First-principles data

PBE0-D3(BJ) predicts that gaseous HfCp2I2 has a dipole moment of 5.23 D, a HOMO energy of -6.58 eV, a theoretical HOMO-LUMO gap of 4.55 eV, a zero-point energy of 450.2 kJ/mol, a standard entropy at 298 K of 504 J/(mol K) and a harmonic wavenumber of the strongest infrared band of 838 cm-1. ωB97X-D3(BJ) gives gaseous Si(CH3)3(NHSiH2NHSiH2Cl) a dipole moment of 1.18 D. ωB97M-V without VV10//ωB97X-D3(BJ) gives gaseous SiF(OEt) (name: ethoxofluorosilicon) a dipole moment of 1.50 D. ωB97X-D3(BJ) gives gaseous Ti(CH3N(CH3)NH)Br3 a dipole moment of 6.50 D. PBE0-D3(BJ) predicts that gaseous PBr has a dipole moment of 0.28 D, a HOMO energy of -6.84 eV, a theoretical HOMO-LUMO gap of 3.91 eV, a zero-point energy of 2.6 kJ/mol, a standard entropy at 298 K of 248 J/(mol K) and a harmonic wavenumber of the strongest infrared band of 441 cm-1. scalar-relativistic r2SCAN gives an isolated pair of neutral Mg and Pd atoms (lowest electronic state found, positive if the Pd end is positive) a dipole moment (1.1 Å apart) of -0.04 D, a dipole moment (1.2 Å apart) of 0.51 D, a dipole moment (1.3 Å apart) of 0.45 D, a dipole moment (1.4 Å apart) of -0.09 D, a dipole moment (1.5 Å apart) of -0.48 D and a dipole moment (1.6 Å apart) of -0.76 D. PBE0-D3(BJ) gives gaseous BiH2(iPr) a dipole moment of 1.06 D, a HOMO energy of -6.77 eV, a theoretical HOMO-LUMO gap of 6.21 eV, a zero-point energy of 276.7 kJ/mol, a standard entropy at 298 K of 354 J/(mol K) and a harmonic wavenumber of the strongest infrared band of 1813 cm-1. rev-vdW-DF2 gives gaseous Ru(C5H4I)(C5H5) (C5H4I has SMILES Ic1cc[cH-]c1) (from the crystal with space group Pc, 4 formula units per primitive cell, hypothetical packing copied from the Fe analogue) a dipole moment of 1.89 D and a mean Ru-C bond length of 2.181 Å. ωB97M-V without VV10//ωB97X-D3(BJ) gives gaseous BiPh (name: phenylbismuth) a dipole moment of 0.19 D. rev-vdW-DF2 gives gaseous W(C5H5)(CF3)(CO)3 (CF3 has SMILES F[C-](F)F) (from the crystal with space group P1, 1 formula unit per primitive cell, hypothetical packing copied from the Mo analogue) a dipole moment of 6.20 D, a lowest harmonic wavenumber of 36 cm-1 and a mean W-C bond length of 2.223 Å. scalar-relativistic r2SCAN gives an isolated neutral Ne–In atom pair (for the lowest state found, signed by the polarity of the indium end) a dipole moment (0.2 Å apart) of -1.81 D, a dipole moment (0.25 Å apart) of -2.44 D, a dipole moment (0.3 Å apart) of -2.99 D, a dipole moment (0.35 Å apart) of -3.74 D, a dipole moment (0.4 Å apart) of 0.30 D and a dipole moment (0.45 Å apart) of 1.11 D. PBE0-D3(BJ) gives gaseous InMe2(SiH3) a dipole moment of 1.02 D, a HOMO energy of -6.87 eV, a theoretical HOMO-LUMO gap of 5.31 eV, a zero-point energy of 247.2 kJ/mol, a standard entropy at 298 K of 418 J/(mol K) and a harmonic wavenumber of the strongest infrared band of 852 cm-1. ωB97M-V without VV10//ωB97X-D3(BJ) gives gaseous MoF(NH2) (name: amidofluoromolybdenum) a dipole moment of 2.58 D. scalar-relativistic r2SCAN gives an isolated neutral Si–Ir atom pair (for the lowest state found, signed by the polarity of the iridium end) a dipole moment (0.6 Å apart) of 0.57 D, a dipole moment (0.7 Å apart) of 0.90 D, a dipole moment (0.8 Å apart) of 1.67 D, a dipole moment (0.9 Å apart) of 2.43 D, a dipole moment (1 Å apart) of 3.41 D and a dipole moment (1.1 Å apart) of -1.67 D. PBE0-D3(BJ) predicts that gaseous SH2 has a dipole moment of 1.01 D, a HOMO energy of -7.55 eV, a theoretical HOMO-LUMO gap of 7.19 eV, a zero-point energy of 39.9 kJ/mol and a standard entropy at 298 K of 206 J/(mol K). scalar-relativistic r2SCAN gives an isolated neutral N–Rh atom pair (for the lowest state found, signed by the polarity of the rhodium end) a dipole moment (0.45 Å apart) of 1.36 D, a dipole moment (0.5 Å apart) of -2.62 D, a dipole moment (0.6 Å apart) of -2.39 D, a dipole moment (0.7 Å apart) of -5.21 D, a dipole moment (0.8 Å apart) of -4.94 D and a dipole moment (0.9 Å apart) of -4.40 D. PBE0-D3(BJ) predicts that gaseous [B(OiPr)3]2 has a dipole moment of 0.00 D, a HOMO energy of -7.80 eV, a theoretical HOMO-LUMO gap of 7.59 eV, a zero-point energy of 1591.3 kJ/mol, a standard entropy at 298 K of 864 J/(mol K) and a harmonic wavenumber of the strongest infrared band of 1450 cm-1. ωB97M-V without VV10//ωB97X-D3(BJ) gives gaseous SiH3(CF3) (name: (trifluoromethyl)silane) a dipole moment of 2.31 D. scalar-relativistic r2SCAN gives an isolated pair of neutral Ca and Sc atoms (lowest electronic state found, positive if the Sc end is positive) a dipole moment (1.8 Å apart) of -1.10 D, a dipole moment (2 Å apart) of -2.88 D, a dipole moment (2.2 Å apart) of -2.33 D, a dipole moment (2.4 Å apart) of -1.48 D, a dipole moment (2.6 Å apart) of 0.05 D and a dipole moment (2.8 Å apart) of -0.25 D. scalar-relativistic r2SCAN predicts that an isolated neutral O–Ge atom pair (for the lowest state found, signed by the polarity of the germanium end) has a dipole moment (0.45 Å apart) of 3.53 D, a dipole moment (0.5 Å apart) of 1.13 D, a dipole moment (0.6 Å apart) of -3.87 D, a dipole moment (0.7 Å apart) of -3.36 D, a dipole moment (0.8 Å apart) of -2.19 D and a dipole moment (0.9 Å apart) of -0.96 D. ωB97M-V without VV10//ωB97X-D3(BJ) gives gaseous AlCl3(C2H4) (name: trichloro(ethylene)aluminium) a dipole moment of 4.12 D. PBE0-D3(BJ) gives gaseous Bi(OH)2 a dipole moment of 1.19 D, a HOMO energy of -5.59 eV, a theoretical HOMO-LUMO gap of 3.02 eV, a zero-point energy of 65.7 kJ/mol, a standard entropy at 298 K of 327 J/(mol K) and a harmonic wavenumber of the strongest infrared band of 3878 cm-1. ωB97M-V without VV10//ωB97X-D3(BJ) predicts that gaseous mmp (name: 1-methoxy-2-methyl-2-propoxyl radical) has a dipole moment of 1.30 D. scalar-relativistic r2SCAN predicts that an isolated pair of neutral Cu and Pt atoms (lowest electronic state found, positive if the Pt end is positive) has a dipole moment (0.8 Å apart) of 2.21 D, a dipole moment (0.9 Å apart) of 2.19 D, a dipole moment (1 Å apart) of 2.00 D, a dipole moment (1.1 Å apart) of 1.68 D, a dipole moment (1.2 Å apart) of 1.28 D and a dipole moment (1.3 Å apart) of 0.77 D.